Calculations on tetragonal MnPdAu2 (space group P4/mmm) with DFT-r2SCAN yield a ratio of absorption cross-section to particle volume for a small sphere suspended in water at wavelengths of 400 to 700 nm of 15 μm²/μm³ and a ratio of absorption cross-section to particle volume for a small sphere suspended in water at wavelengths of 700 to 1350 nm of 4.4 μm²/μm³. With r²SCAN+rVV10, we obtain for tetragonal Ta2S (space group P4/nmm) a ratio of absorption cross-section to particle volume for a small sphere suspended in water at wavelengths of 400 to 700 nm of 16 μm²/μm³ and a ratio of absorption cross-section to particle volume for a small sphere suspended in water at wavelengths of 700 to 1350 nm of 4.4 μm²/μm³. Calculations on orthorhombic Mg2Pt2In (space group Immm) with DFT-r2SCAN yield a ratio of absorption cross-section to particle volume for a small sphere suspended in water at wavelengths of 400 to 700 nm of 22 μm²/μm³ and a ratio of absorption cross-section to particle volume for a small sphere suspended in water at wavelengths of 700 to 1350 nm of 7.3 μm²/μm³. With DFT-r2SCAN, we obtain for tetragonal Y2Au3InAl4 (space group P-4m2) a ratio of absorption cross-section to particle volume for a small sphere suspended in water at wavelengths of 400 to 700 nm of 16 μm²/μm³ and a ratio of absorption cross-section to particle volume for a small sphere suspended in water at wavelengths of 700 to 1350 nm of 7.8 μm²/μm³.